Calculated properties

DFT (r2SCAN) run on Li5(B2H7)2(BH4)3 in P21/c, #14 finished: formation energy = -0.29 eV per atom
DFT (r2SCAN) run on SrPrTc2O5N in I222, #23 finished: formation energy = -2.24 eV per atom
r2SCAN+U run on Fe2GaVO6 in P21/m finished: formation energy = -2.00 eV per atom
DFT (r2SCAN) run on Cu3BO6 in Pnma, #62 finished: formation energy = -1.03 eV per atom
r2SCAN+rVV10 run on CuCF6 in P21, #4 finished: formation energy = -1.92 eV per atom
r2SCAN+rVV10 run on lanthanum molybdenum arsenide La3MoAs5 in P4/nmm, #129 finished: formation energy = -1.16 eV per atom
DFT (r2SCAN) run on Fe8Si in R-3 finished: formation energy = -0.12 eV per atom
r2SCAN+rVV10 run on molybdenum tin arsenide MoSn3As6 in P21, #4 finished: formation energy = -0.08 eV per atom